At the DFT (r2SCAN) level, a freestanding 0.71 nm thick membrane with (100) surface orientation, made of cobalt disilicide [Fm-3m, No. 225] (thickness 5 atomic layers, two Si-terminated surfaces, plus an ordered top-side F adlayer, areal density 7.1 at./nm²) (remark: not checked against measurements) shows an adsorption energy per F atom relative to ½ F2 (negative = bound, no ZPE) of -4.38 eV.
According to RPBE on rescaled r2SCAN geometries, a freestanding 0.77 nm thick membrane with (100) surface orientation, made of nickel monosilicide [Pnma, No. 62] (12 atomic planes, both surfaces ending in Si 0.87 Å above the adjacent Ni plane as cut, ordered F overlayer adsorbed on the upper surface at a coverage of 5.4 atoms nm⁻²) (remark: not checked against measurements) has an adsorption energy per F atom relative to ½ F2 (negative = bound, no ZPE) of -3.99 eV.